First-principles data

K2O6TeTi (Amm2, No. 38)
functional: DFT-PBEsol
average volume per atom: 12.3 Å^3/atom

HfZrSi3 (Cc), -3.6% biaxial strain in the (001) plane
functional: DFT-PBE
average volume per atom: 16.3 Å^3/atom

Fe2Ga3Ge2Ni3 (Cmcm, No. 63)
functional: DFT-PBE
average volume per atom: 13.3 Å^3/atom

ordered Hf0.5Ti0.5O2 (I-4m2, No. 119), uniaxial [001] strain of +2%
functional: DFT-PBE
average volume per atom: 13.0 Å^3/atom